Computed values

We ran DFT (PBEsol) on Rb2NaLiSe2 in P-4m2 and found that its C13 is 16.56 GPa, its C33 is 33.86 GPa, its C44 is 10.11 GPa, its polycrystalline Poisson's ratio ν (Hill average) is 0.278, its longitudinal sound velocity vl (polycrystalline) is 3.307 km/s and its isotropic aggregate VS is 1.835 km/s.
When Pb6SSeTe4 in P3m1 is calculated with r²SCAN+rVV10, the C13 is 37.40 GPa, the C33 is 68.83 GPa, the C44 is 45.77 GPa and the polycrystalline Poisson's ratio ν (Hill average) is 0.257.
When Ca3PIBr2 in P4/mmm is calculated with DFT (PBEsol), the C13 is 12.82 GPa, the C33 is 96.53 GPa, the C44 is 18.10 GPa, the polycrystalline Poisson's ratio ν (Hill average) is 0.238, the longitudinal sound velocity vl (polycrystalline) is 4.447 km/s and the isotropic aggregate VS is 2.606 km/s.
We ran SOGGA on Y2O2ClBr in P4mm and found that its C13 is 38.24 GPa, its C33 is 24.08 GPa, its C44 is 30.58 GPa, its polycrystalline Poisson's ratio ν (Hill average) is 0.228, its longitudinal sound velocity vl (polycrystalline) is 4.023 km/s and its isotropic aggregate VS is 2.389 km/s.
When Fe8In in I4/mmm is calculated with DFT (PBEsol), the C13 is 121.5 GPa, the C33 is 217.7 GPa, the C44 is 115.9 GPa, the maximum spin magnetic moment on a single atom is 2.391 Bohr magnetons, the polycrystalline Poisson's ratio ν (Hill average) is 0.284 and the longitudinal sound velocity vl (polycrystalline) is 5.529 km/s.
We ran DFT (PBEsol) on SrBaTi2N4 in P4mm and found that its C13 is 71.65 GPa, its C33 is 152.2 GPa, its C44 is 43.99 GPa, its polycrystalline Poisson's ratio ν (Hill average) is 0.316, its longitudinal sound velocity vl (polycrystalline) is 6.009 km/s and its isotropic aggregate VS is 3.118 km/s.
When Rb2AuH in R-3m is calculated with DFT (PBEsol), the C13 is 8.58 GPa, the C33 is 21.27 GPa, the C44 is 9.43 GPa, the polycrystalline Poisson's ratio ν (Hill average) is 0.280, the longitudinal sound velocity vl (polycrystalline) is 1.979 km/s and the isotropic aggregate VS is 1.095 km/s.
When BeCd3Se4 in I-42m is calculated with N12, the C13 is 45.95 GPa, the C33 is 73.40 GPa, the C44 is 31.20 GPa, the polycrystalline Poisson's ratio ν (Hill average) is 0.318, the longitudinal sound velocity vl (polycrystalline) is 3.947 km/s and the isotropic aggregate VS is 2.038 km/s.
When InGeSb2 in R-3m is calculated with DFT (PBEsol), the C13 is 53.12 GPa, the C33 is 80.54 GPa, the C44 is 38.99 GPa, the polycrystalline Poisson's ratio ν (Hill average) is 0.339, the longitudinal sound velocity vl (polycrystalline) is 3.615 km/s and the isotropic aggregate VS is 1.785 km/s.
When CuAu2In in P4/mmm is calculated with r2SCAN meta-GGA, the C13 is 125.3 GPa, the C33 is 150.7 GPa, the C44 is 44.11 GPa, the polycrystalline Poisson's ratio ν (Hill average) is 0.412, the longitudinal sound velocity vl (polycrystalline) is 3.381 km/s and the isotropic aggregate VS is 1.306 km/s.
When BaMgCu2 in R3m is calculated with DFT (PBEsol), the C13 is 24.90 GPa, the C33 is 35.72 GPa, the C44 is 12.93 GPa, the intraband plasma frequency ωp (isotropic average) is 4.279 eV, the Drude ħω_p (ab-plane component) is 4.779 eV and the free-carrier plasma energy in the c direction is 3.044 eV.
When MgTaN2 in R-3m is calculated with HSE06 hybrid DFT, the C13 is 102.8 GPa, the C33 is 456.7 GPa, the C44 is 132.9 GPa, the polycrystalline Poisson's ratio ν (Hill average) is 0.216, the longitudinal sound velocity vl (polycrystalline) is 7.025 km/s and the isotropic aggregate VS is 4.226 km/s.